Computed values

compound, system, method, remark, "O K-edge XANES peak height (absolute cross section, peak 1 of 2) [Mb]", "σ_peak (O K-edge, 2nd of 2 peaks) [Mb]"
amorphous InGaZnO4, "O atom (of a hydroxyl; neighbours Ga at 1.87 Å (which has 4 O), In at 2.21 Å (6 O); H at 0.991 Å; 0.99 Å from the defect) at interstitial H (charge +1; as a hydroxyl; nearest metals Ga at 2.4 Å, Ga at 2.5 Å, In at 2.5 Å, In at 2.6 Å and Zn at 3.3 Å), 1 eV broadening, energy scale calibrated to ZnO's measured peak", LAK with a full core hole on r²SCAN geometries, not checked against measurements; a learned potential made the glass, 1.20, 1.23